DFT results

With HSE, we obtain for a defect pair of substitutional carbon on the aluminum site and substitutional fluorine on the oxygen site in α-Al<sub>2</sub>O<sub>3</sub> (charge +1, spin 1/2, about C1 symmetry, nucleus: Al with 6 O at 1.77 to 2.15 Å, 3.12 Å from the atom with the most spin) a ²⁷Al quadrupolar coupling constant of 7.60 MHz, an electric field gradient asymmetry parameter of 0.87, a ∫(ρ↑ − ρ↓) dV over the atom's Voronoi cell of 0.007 electrons, an atomic s spin population ρ<sub>s</sub> (PAW sphere) of 0.002 electrons, a local p-channel spin population (PAW-sphere projection) of 0.002 electrons and a N<sub>d</sub>↑ − N<sub>d</sub>↓ in the atom's PAW sphere of 0.001 electrons. Calculations on a defect pair of substitutional lithium on the aluminum site and substitutional magnesium on the aluminum site in wurtzite AlN (charge 0, spin 3/2, about Cs symmetry, nucleus: Al with 4 N at 1.87 to 1.89 Å, 5.0 Å from the atom with the most spin, mean of 2 alike) with r²SCAN on HSE06 geometries yield a ²⁷Al quadrupolar coupling constant of 3.19 MHz and a ∫(ρ↑ − ρ↓) dV over the atom's Voronoi cell of -0.004 electrons.